Calculated properties

In substituting for Zr in amorphous Zr41Si11N48, mean over sites
functional: PBEsol on r2SCAN geometries
remark: not checked against measurements; a learned potential made the glass; some hops differ from the host atom's; sites were chosen for an easy hop of the host's atom
dopant–vacancy pair binding energy, adjacent Zr vacancy, positive if attractive: -0.17 eV

Sb substituting for Zr in amorphous Ni50Zr50, mean over sites
functional: r²SCAN
remark: not checked against measurements; a learned potential made the glass; only 2 sites gave a value; sites were chosen for an easy hop of the host's atom
dopant–vacancy pair binding energy, adjacent Zr vacancy, positive if attractive: 0.02 eV
vacancy exchange barrier with a neighboring Zr vacancy: 0.30 eV